rev-vdW-DF2 run on Si(100)-(2×1)-H phase with all dimers doubly occupied as H–Si–Si–H, band of the skeletal bend at CH bonded to two C and Ru (mixed with the skeletal bend at Ru bonded to five C and two Si; bend of CH bonded to two C and Ru; the higher in wavenumber of 2 such; one mode per cell) at the reacting site after the step Si-H* + Ru(EtCp)(dmpd) → Si-Ru(EtCp)* + Hdmpd (dmpd = 2,4-dimethylpentadienyl), 1.2 nm² supercell (remark: not checked against measurements; the product may have lower forms) finished: infrared intensity per cell for polarization perpendicular to the surface = 0.0 km/mol
HSE06 on r2SCAN geometries run on amorphous In-Ga-Zn-O (In:Ga:Zn = 2:3:1), In atom (bonded to 5 O and 1 H; to 6 O without the defect; 2.31 Å from the defect) at an O vacancy holding one H (charge +1; as H on metal; the missing O was bonded to 2 In and 2 Ga; nearest metals Ga at 1.9 Å, Ga at 2.4 Å, In at 2.4 Å, In at 2.8 Å and In at 3.4 Å) (remark: such values missed their lab check, which had only other elements; a learned potential made the glass) finished: C_Q (e²qQ/h) of ¹¹⁵In = 162 MHz
HSE06 on r2SCAN geometries run on Ag atom dissolved interstitially in amorphous Al3O3N, charge: +1, configurational average over supercells (remark: not checked against measurements; a learned potential made the glass; a lower path may be missing) finished: migration barrier over 10 Å from the lowest-energy site = 2.46 eV
r2SCAN+rVV10 run on amorphous SiO2 surface model (OH coverage = 4.1 nm⁻²), band of the antisymmetric C-H stretch of CH3 bonded to O (6 modes per cell) at the reacting site after the step O-H* + Si(nPr)(OMe)3 → O-Si(OMe)3* + C3H8, 1.5 nm² supercell (remark: not checked against measurements; one small patch, and a learned potential made the glass; the product may have lower forms) finished: infrared intensity per cell for polarization perpendicular to the surface = 31 km/mol
r²SCAN run on hexagonal lanthana in P-3m1, point defect Cr(La), spin state with total moment 3 μB for defect charge 0 and 4 μB for defect charge -1 (remark: the carrier changes its orbital on the way; one vibration describes it poorly; such barriers missed their lab check, and real ones can be far lower) finished: Marcus barrier for electron capture in charge state 0 = 0.00 eV
RPBE on rescaled rev-vdW-DF2 geometries run on subsurface interstitial S under the stepped Ru(10-15) surface, 1.0 S atoms/nm², most stable site up to 2.15 Å deep (remark: the same calculation in rev-vdW-DF2 missed its lab check on pure metals; a host atom moved far off its site; metastable, as a structure with a displaced host atom lies lower) finished: E_abs(S) relative to gas-phase H2S minus H2 (negative = energetically favorable) = 1.69 eV, energy relative to adsorbed S = 3.98 eV
HISS run on interstitial H near the SiO2/4H-SiC interfaces on both polar faces (model 3), 0.1 Å into the amorphous SiO2 from interface 2, the C face, (000-1), of 4H-SiC against SiO2, bonded to 1 C at charge +1, bonded to 1 Si at charge -1 (remark: one site in one model; its depth differs with its charge; the same calculation in HSE06 missed its lab check) finished: E(+1/-1) − EV in terms of the 4H-SiC valence band edge = 2.67 eV
PBE0-D3(BJ)//ωB97X-D3(BJ) run on gas-phase dissociative electron attachment e⁻ + Zr(vinyl)(NMe2)3 → Zr(vinyl)(NMe2)2 + NMe2⁻ (remark: not checked against measurements) finished: thermochemical threshold at 0 K = 3.24 eV
LAK on r2SCAN geometries run on CdTe:As (F-43m, N_As = 4.5×10²⁰ cm⁻³, 3.12% of Te sites), periodic dopant array, charge state q = 0, cell fixed to the undoped r2SCAN+rVV10 lattice, no SOC (remark: not checked against measurements) finished: EV − EF (undoped host with the same number of holes in jellium) = 0.125 eV
rev-vdW-DF2 run on amorphous InGaZnO4 surface model (OH coverage = 6.9 nm⁻²), band of the O-H stretch of hydrogen-bonded OH bonded to Ga and In (one mode per cell) at the reacting site before the step O-MoO2Cl* + H2O → O-MoO2(OH)* + HCl (earlier: MoO2Cl2 binds at O-H and loses Cl as HCl), 1.2 nm² supercell (remark: one small patch, and a learned potential made the glass) finished: avg. bond length (stretching bonds) = 0.995 Å
rev-vdW-DF2 run on decomposition of surface-bound MoO2Br2 to surface-bound MoOBr2 and O on Mo(321) with 7.2 coadsorbed CO per nm², 1.11 nm² surface supercell (remark: this method missed its lab check on clean surfaces' barriers; the layer rearranges into a higher form than its reference, and a lower one may exist; it may split as it lands) finished: transition-state energy relative to the adsorbed reactant = 0.57 eV
r2SCAN molecular dynamics run on self-standing graphene sheet, recoil ejection of C from the surface, 3.91 nm² cell at 0 K, one run after an energy transfer of 21.82 eV knocks the outermost C outward along the normal, initially 3 C–C bonds to the surface finished: maximum restoring force F_max on C = 10.58 eV/Å, vertical rise Δz of C at maximum force = 0.98 Å, polar emission angle as the C comes clear of the surface = 0 deg, E∥ of C as it clears the surface = 0.00 eV, substrate kinetic energy as the carbon atom escapes from the surface = 2.79 eV, maximum slab-atom displacement d_max as the C clears the surface = 0.76 Å